According to r2SCAN+U, CaV3O5 (space group P21/m) has a heat of formation of -2.64 eV per atom.
According to r²SCAN, rhombohedral CoIr4 (space group R-3m, #166) has a magnetization M of 0.43 μB/atom.
At the derived from HSE06, and from the study of doping limits (r2SCAN, against HSE06's band edges) level, tetragonal BeCdSn2P4 (space group I-4, #82) shows a doping-limit window width of 1.25 eV.
According to HSE, triclinic (H3O)4RhHfF12 (space group P-1, #2) has a theoretical VBM–CBM gap of 2.51 eV.